At the hybrid DFT (HSE06) level, missing O atom near the interface of amorphous ZrO2 with amorphous Al2O3 (at a depth of 5.4 Å in amorphous ZrO2 from interface 1, 3-fold coordinated by Zr) (remark: one site in one model; a metastable level; the glass itself may hold the carrier; a lower structure may be missing; this method missed its lab check; includes rebonding) shows a vertical level above valence band of amorphous ZrO2 (charge +1 to +2) of 2.74 eV, a relaxation energy after the vertical transition (charge +1 to +2) of 1.48 eV and a mass-weighted displacement ΔQ between the charge states (+2/+1) of 14.1 amu^½ Å.
According to hybrid DFT (HSE06), missing O atom near the interface of amorphous ZrO2 with amorphous SiO2 (interface 1, depth 0.3 Å into a-ZrO2, CN(Si) = 1, CN(Zr) = 1) (remark: one site in one model; a metastable level; this method missed its lab check) has a vertical level above valence band of amorphous ZrO2 (charge +1 to 0) of 4.20 eV, a relaxation energy after the vertical transition (charge +1 to 0) of 1.72 eV, a vertical level above valence band of amorphous ZrO2 (charge 0 to +1) of 0.92 eV, a relaxation energy after the vertical transition (charge 0 to +1) of 1.56 eV and a mass-weighted displacement ΔQ between the charge states (+1/0) of 3.9 amu^½ Å.